Calculated properties

1. rhombohedral VCu3Te3S (R3m): r2SCAN energy above the hull (EAH) 3 meV per atom, cohesive energy (E_coh) 3.67 eV/atom, mass per unit volume 5.65 g/cc, DFT+SOC formation energy -0.399 eV/atom
2. MgSr2Ge2O7 melilite: r2SCAN energy above the hull (EAH) 0.0 meV per atom, cohesive energy (E_coh) 5.36 eV/atom, mass per unit volume 4.27 g/cc
3. AgNiCo3O8 (C2/m): r2SCAN+U energy above the hull (EAH) 108 meV per atom, mass per unit volume 5.26 g/cc
4. Bi2Cu2O2TeSe (P4mm): r2SCAN energy above the hull (EAH) 24 meV per atom, cohesive energy (E_coh) 3.51 eV/atom, mass per unit volume 8.82 g/cc, DFT+SOC formation energy -0.554 eV/atom